First-principles data

* V3Ta2TiC6 (space group P4mm): r2SCAN+SOC mean density of states in a window of roughly ±0.4 eV centred on E_F 0.463 states/eV per atom
* ordered In0.5Ga0.25Al0.25P (space group Pmm2), at the lattice parameters of In2GaAlAs4: PBEsol+D3(BJ) theoretical direct gap E_g,dir 0.515 eV
* ordered In0.4Al0.6P0.6Sb0.4 (space group R3m): DFT-r2SCAN lowest q = 0 optical phonon frequency ν_opt (minus sign if imaginary) 32.29 1/cm
* ordered Ge0.25Si0.75 (space group I-42d), uniaxially strained by +3% along [100]: DFT-HSE06 V/N 21 Å³ per atom
* CdMg3Se3Te (space group R3m): SevenNet-l3i5 (machine-learned potential) single-crystal elastic constant C44 14.19 GPa, Poisson's ratio ν_H in the Hill approximation 0.326, v_L (polycrystal) 4.016 km s⁻¹, speed of sound (shear waves, polycrystal) 2.040 km s⁻¹, Debye temperature from elastic constants 220.6 K
* NiCo2Ge2 (space group R3m), at p = 4 GPa: HSE12 theoretical bandgap energy 0.0 eV
* ordered VSi0.25Ge0.75 (space group R3): DFT-r2SCAN density ρ 6.708 g/cm3, mean nearest-neighbour (NN) spacing 2.430 Å, a 6.824 Å, c-axis lattice parameter 8.280 Å, mean interatomic distance between germanium and its 13 nearest neighbouring atoms 2.764 Å, mean interatomic distance between silicon and its 13 nearest neighbouring atoms 2.755 Å
* Ta3VN2 (space group P3m1): DFT-PBEsol single-crystal elastic constant C33 450.4 GPa, single-crystal elastic constant C44 121.0 GPa, directionally averaged bare plasma frequency 5.304 eV, in-plane Drude plasma frequency 5.214 eV, Drude ħω_p (c-axis component) 5.480 eV, directionally averaged resistivity–mean free path product 10.72 10⁻¹⁶ Ω m²
* ordered Ge0.5Si0.5O2 (space group Cmmm), under biaxial strain of -1% in the (001) plane: DFT-HSE06 theoretical direct gap E_g,dir 5.421 eV
* Ti2N (dititanium nitride) (space group R-3m), at p = 8 GPa: DFT-HSE06 lowest q = 0 optical phonon frequency ν_opt (minus sign if imaginary) 239.4 1/cm
* Zn2CuGe (space group Pmm2): DFT-HSE06 V/N 15 Å³ per atom
* ordered Sn0.5Ge2.5C (space group R3m), under biaxial strain of +1.5% in the (0001) plane, other dimensions fixed: GFN1-xTB (tight binding) mean density of states in a window of roughly ±0.2 eV centred on E_F 0.163 states/eV per atom, ΔE vs. the undeformed cell 4.028 meV atom⁻¹, ⟨σ_∥⟩ (tension positive) 1.871 GPa
* TaHfSi (space group Ima2): DFT-r2SCAN mean density of states in a window of roughly ±0.2 eV centred on E_F 0.498 states/eV per atom
* Al2GaB2Sb5 (space group R3m): PET-MAD-S 1.6 (machine-learned potential) polycrystalline shear modulus in the Voigt-Reuss-Hill approximation 38.69 GPa, VRH Young's modulus 96.42 GPa, single-crystal elastic constant C11 114.0 GPa, single-crystal elastic constant C12 34.09 GPa, single-crystal elastic constant C13 32.41 GPa, single-crystal elastic constant C33 147.0 GPa
* Pt2Ta (space group Cmcm), uniaxially strained by +1.5% along [100]: MACE-MPA-0 (machine-learned potential) ΔE vs. the undeformed cell 3.936 meV atom⁻¹, uniaxial stress σ (positive in tension) 5.091 GPa
* TiSTe (space group P63mc): PET-OMAD-S (machine-learned potential) (remark: doubtful: it includes the strain energy of another functional's geometry) enthalpy of formation -1.0 eV per atom
* CuAl5 (space group P-3m1), on the lattice of AgAl5: DFT-HSE06 theoretical bandgap energy 0.0 eV
* ZnAl2Se4 (zinc aluminum selenide) (space group I-42m): DFT-r2SCAN density ρ 4.300 g/cm3, mean nearest-neighbour (NN) spacing 2.417 Å, a 5.453 Å, c-axis lattice parameter 11.31 Å, ⟨d_NN⟩ (Al site, 4-fold coordination) 2.410 Å [lab value: ZnAl2Se4 (I-4): density 4.37 g/cm³ (direct experimental density, not x-ray)]
* Cd5ZnS2Te4 (space group P3m1): DFT-PBEsol (remark: without LO-TO splitting) top zone-centre optical mode 302 1/cm
* Lu4N3 (space group I4/mmm): DFT-r2SCAN intrinsic resistivity at 300 K 30 micro-ohm cm
* Mg3Cd5S5Te3 (space group P3m1), on the lattice of Mg3Zn5S5Te3: DFT-r2SCAN mean nearest-neighbour (NN) spacing 2.480 Å, ⟨d_NN⟩ (Cd site, 4-fold coordination) 2.543 Å
* ScSbSe3 (space group P21/m), uniaxially strained by +2% along [100]: r2SCAN+D3(BJ) (remark: without LO-TO splitting) top zone-centre optical mode 269 1/cm
* W3Ta (space group Immm), under biaxial strain of +2% in the (001) plane: rev-vdW-DF2 (remark: without LO-TO splitting) top zone-centre optical mode 209 1/cm
* NiRu2W (space group I4/mmm), at the lattice parameters of WCo2Ni: DFT (LDA) mean density of states in a window of roughly ±0.2 eV centred on E_F 0.810 states/eV per atom, average Fermi velocity 5.011 10⁵ m/s, max. atomic spin moment m_s 0.000 μB
* ZnCd2O3 (space group Cc), at p = 5 GPa: DFT-r2SCAN V/N 14 Å³ per atom
* Mo2ZrN3 (space group P-6m2): PET-OMAD-S (machine-learned potential) polycrystalline shear modulus in the Voigt-Reuss-Hill approximation 128.7 GPa, VRH Young's modulus 336.7 GPa, single-crystal elastic constant C11 447.9 GPa, single-crystal elastic constant C12 211.9 GPa, single-crystal elastic constant C13 212.2 GPa, single-crystal elastic constant C33 463.8 GPa
* PtZnTi4 (space group Cmmm): DFT-PBEsol mean density of states in a window of roughly ±0.4 eV centred on E_F 0.877 states/eV per atom, largest normal-mode wavenumber at the simulation cell's Brillouin-zone center 315.6 1/cm, enthalpy of mixing ΔH_mix from the I4/mmm end members Ti2Pt and Ti2Zn 4.871 meV atom⁻¹
* CdZn3SeTe3 (space group Amm2): PET-MAD-S 1.6 (machine-learned potential) lowest q = 0 optical phonon frequency ν_opt (minus sign if imaginary) 32.52 1/cm, mean phonon thermal conductivity κ_ph at a temperature of 300 K 4.567 W/(m·K), orientation-averaged phonon thermal conductivity at 300 K for isotopically pure material 4.693 W/(m·K)
* ZnBeMg2Se4 (space group I-42m): GLLB-SC harmonic mean of the directional hole effective masses 0.499 mₑ
* B2 NiMn (space group Pm-3m): AM05 mean density of states in a window of roughly ±0.2 eV centred on E_F 0.765 states/eV per atom, average Fermi velocity 3.577 10⁵ m/s, spin polarization ratio near the Fermi energy -64.08 %, max. atomic spin moment m_s 3.406 μB
* ordered ScSb0.2As0.8 (space group Immm): DFT-r2SCAN (remark: without LO-TO splitting) top zone-centre optical mode 289 1/cm
* RhKSe2 (space group R3m): HISS+SOC V/N 23 Å³ per atom